First-principles data

Crystal & Symmetry & Case & Theory & Remark & Ionisation energy [eV] \\
\hline
pucherite (bismuth vanadate) & - & (010) facet, 5.9 Å thick & rMS-RPBEl & - & 7.40 \\
In$_{2}$TeSe & Cm & two-dimensional (2D) nanosheet, 2-layer & DFT (LDA) & doubtful & 5.18 \\
Ge3N4 & - & (0001) film, about 8 Å thick, with As for the outermost N & DFT (LDA) & - & 5.66 \\
scandium(III) sulfide (Sc$_{2}$S$_{3}$) & Fddd & (010) facet, 5.1 Å thick & DFT-r2SCAN & - & 5.97 \\
ScIn$_{2}$AlN$_{4}$(100) surface & I$\bar{4}$ & 9.6 Å thick & DFT-PBEsol & - & 5.33 \\
Ca3W2N6 & - & (101) film, about 8 Å thick (on the ordered crystal's own axes), with As for the outermost N & DFT-r2SCAN & - & 5.11 \\
silicon disulfide (SiS$_{2}$) & - & (010) slab, ~12 Å thick & WC & - & 6.62 \\
LaZnSi(100) surface & I$\bar{4}$m2 & 4.2 Å thick & DFT (LDA) & - & 3.00 \\